Computed values

Q: What does SevenNet-l3i5 (machine-learned potential) give for Al$_2$C$_2$CrV$_3$ [No. 156]?
A: The E$_{form}$ is -0.48 eV per atom.

Q: What does RPA@r2SCAN give for SSeSiSn$_2$Te$_2$ [No. 8]?
A: The E$_{form}$ is -0.27 eV per atom.

Task: estimate the OFR2 result for Cu$_2$In$_5$Sr [No. 12] (remark: doubtful: it includes the strain energy of another functional's geometry).
Answer: E$_{form}$ -0.24 eV per atom

Task: estimate the MS-PBEl result for TiW$_4$ [No. 87] (remark: doubtful: it includes the strain energy of another functional's geometry).
Answer: E$_{form}$ -0.08 eV per atom